Crystal	Space group	System	Method	Remark	Result
pyrochlore lutetium stannate	-	-	r²SCAN with HSE06 band edges	-	p type limit above valence band 1.07 eV; n type limit below conduction band 0.35 eV
scandium orthovanadate	Cmcm	point defect Co_Sc, at the defect's most favorable μ limit	r²SCAN with HSE06 band edges	further charges may be stable	formation energy with Fermi level in mid gap 0.79 eV
(001) Cs2AgCl3 surface	Pnma	top layer Cs, then Cl, from the bulk band edges	DFT-HSE06	-	electron affinity 0.74 eV
(010) Cs4Zn3F10 surface	Cmce	top layer CsF, then Zn, from the bulk band edges	DFT-r2SCAN	-	electron affinity 0.38 eV
Mg2SiSe4	Pnma	F on Se's site, site 4c at 0.41 0.25 0.26	DFT-HSE06	-	transition level above valence band (+1/-1) 2.07 eV; transition level below conduction band (+1/-1) 0.99 eV
LaIrSi	P213	(111) surface, ending in Ir over 3 Si and, on the other side, ending in La over Si	DFT-r2SCAN	-	mean surface energy 1.52 J/m²; mean tensile surface stress averaged over directions 1.0 N/m
minyulite (KAl2(PO4)2(OH)·4H2O)	-	(010) face, top layer O, then H, O (out of OH), H (out of OH) and O, from the bulk band edges	r²SCAN+rVV10	-	ionization potential 7.33 eV
chalcopyrite MgSnSb2	-	point defect H_i, at the defect's most favorable μ limit	r²SCAN+rVV10 with HSE06 band edges	further charges may be stable	formation energy with Fermi level in mid gap 1.60 eV
Li5TlO4	P4_2/nmc	point defect Mg_Tl	DFT-HSE06	-	transition level above valence band (0/-1) 1.19 eV; transition level below conduction band (0/-1) 2.11 eV
Yb3Pd	Pnma	dilute Sn solute	DFT-r2SCAN	it replaces Pd; with a chemical potential of -2.06 eV for the replaced atom	heat of solution from its element -1.32 eV
BaSnS3	Pnma	vanadium replacing Sn	r²SCAN+rVV10 with HSE06 band edges	-	zero phonon line (electron capture at charge +1) 1.15 eV; relaxation energy (electron capture at charge +1) 0.56 eV; mean phonon energy (electron capture at charge +1) 28 meV; lower bound on the Huang Rhys factor (electron capture at charge +1) 19.8; classical barrier to nonradiative capture (electron capture at charge +1) 0.15 eV; emission peak if radiative (electron capture at charge +1) 0.59 eV
aluminium nitride	-	nearest-neighbor Ca_Al–Zr_Al pair	PBE0	at or just beyond a band edge in HSE06	transition level above valence band (-1/-2) 6.00 eV; transition level below conduction band (-1/-2) 0.32 eV